DFT results

Q: What does r2SCAN+D3(BJ) give for a two-dimensional (2D) nanosheet of Pt₃TeS₄Se in #146 (2-layer) (remark: doubtful)?
A: The conduction band minimum below the vacuum level is 4.11 eV.

Task: estimate the DFT-PBEsol result for a substitutional Mg impurity at the Ag site (MgAg) in Rb₂AgFeF₆ in #225 (substitution level 1/4) (remark: not the ground state; doubtful).
Answer: M_tot per cell 19 Bohr magnetons

Task: estimate the r2SCAN+SOC result for KLiHgF6 in P312.
Answer: atomic volume 16.1 Å^3/atom

Q: What does DFT (LDA) give for neutral interstitial Se (Seᵢ) in ordered W₀.₅Mo₀.₅Se₁.₅Te₀.₅ in #25 (pure-element reservoirs, 24-atom supercell) (remark: doubtful: it includes the strain energy of another functional's geometry)?
A: The formation energy is 2.05 eV.

Task: estimate the DFT-HSE06 result for a (1 1 0)-oriented SrY₃In₂ surface in #26 (t_film = 4.7 Å).
Answer: DOS within ~0.2 eV of E_F 0.826 states/eV per atom

Task: estimate the TM result for a (101̄0)-oriented Cd₆S₂Se₃Te surface in #157 (t_film = 12.9 Å).
Answer: calculated minimum direct band gap 1.542 eV

Q: What does TM give for a neutral Se-on-Te antisite in Pt3S2Se2Te2 in C2/m (27-atom cell)?
A: The DOS within ~0.4 eV of E_F is 0.240 states/eV per atom.

Task: estimate the SevenNet-0+D3(BJ) (machine-learned potential) result for TiSnPtS₆ in #146 (remark: doubtful: it relaxed to a cell whose proportions differ from the given one's by over 8%; without LO-TO splitting).
Answer: highest optical phonon frequency at Γ 330 cm-1

Task: estimate the DFT (LDA) result for a neutral Al vacancy (next to 8 Pt) in RuRhPt2Al4 in P4mm (32-atom cell).
Answer: DOS within ~0.4 eV of E_F 0.299 states/eV per atom

Q: What does DFT-PBEsol give for a (100) slab of Ru₅Rh (thickness ≈ 12 Å, indexed as {10-11} in the underlying hexagonal cell, Co substituted for the outermost Ru)?
A: The nearest-neighbor distance averaged over all atoms is 2.540 Å, the out-of-plane distance between the outermost atoms is 10.19 Å and the substituent–host NN distance in the slab is 2.465 Å.

Q: What does WC give for a substitutional Lu impurity at the La site (LuLa) in SrLaAuIn in #216 (substitution level 1/8) (remark: doubtful: it includes the strain energy of another functional's geometry)?
A: The ΔE_sub is 0.14 eV.

Task: estimate the PET-OMat-S (machine-learned potential) result for Nb4Pt5 in I4/mmm.
Answer: ΔH_f -0.50 eV/atom

Task: estimate the DFT-PBEsol result for a (112̄0)-oriented TbPtP surface in #187 (t_film = 10.2 Å).
Answer: specific surface energy 1.59 J/m2

Q: What does optB88-vdW give for a neutral missing Zn atom (VZn) (site 3 of 3) in Ca₂Au₃Zn₄Al in #115 (pure-element reservoirs, 30-atom supercell) (remark: doubtful: it includes the strain energy of another functional's geometry)?
A: The formation energy is 0.55 eV.

Q: What does DFT-HSE06 give for the (010) surface of ScZr2In3 in Cmmm (13.3 Å film)?
A: The calculated bandgap is 0.00 eV.

Q: What does DFT-r2SCAN give for Bi substituting for Pd (site 3 of 3) in vysotskite (PdS) in P42/m (1 in 16)?
A: The ΔE_sub is 0.89 eV.

Task: estimate the DFT-PBEsol result for CoMg₃Zn₅ in #189.
Answer: DOS within ~0.4 eV of E_F 0.506 states/eV per atom and mixing energy relative to CoZn₈ and CoMg₈ in the P6̄2m structure -86.46 meV atom⁻¹

Task: estimate the DFT-r2SCAN result for a neutral Fe vacancy (site 2 of 2) in Fe3Co5 in R-3m (32-atom cell).
Answer: DOS within ~0.4 eV of E_F 0.577 states/eV per atom, degree of spin polarisation around E_F -52.15 %, M_tot per cell 69.13 Bohr magnetons and largest atomic spin magnetic moment 3.076 Bohr magnetons

Task: estimate the DFT-PBEsol result for a substitutional Sc impurity at the La site (ScLa) in BaLaAlS₄ in #11 (substitution level 1/4).
Answer: unit-cell edge length a 6.537 Å, unit-cell parameter b 6.585 Å, c-axis length 8.394 Å, average distance from the impurity site to the 6 nearest atoms 2.667 Å and relative change in volume per atom -1.536 %

Task: estimate the HSE12 result for a (112̄0)-oriented Sr₂TeBr₂ surface in #164 (t_film = 7.1 Å).
Answer: conduction band minimum below the vacuum level 1.88 eV

Task: estimate the DFT-PBEsol result for a substitutional In impurity at the Al site (InAl) in CaAuAl₂ in #63 (substitution level 1/16).
Answer: DOS within ~0.4 eV of E_F 0.324 states/eV per atom

Task: estimate the DFT-HSE06 result for RbMgAuTe2 in C2/m.
Answer: calculated largest eigenvalue gap in the neighborhood of the Fermi level 2.836 eV and calculated E_gap (HOMO-LUMO) 2.836 eV

Task: estimate the DFT-HSE06 result for Ta₄Co₃Ru₅Al₄ in #215.
Answer: DOS within ~0.4 eV of E_F 0.188 states/eV per atom, degree of spin polarisation around E_F 98.64 % and largest atomic spin magnetic moment 1.516 Bohr magnetons

Q: What does DFT-r2SCAN give for the (110) surface of LaYCu2 in Fm-3m (5.0 Å film)?
A: The DOS within ~0.2 eV of E_F is 1.158 states/eV per atom.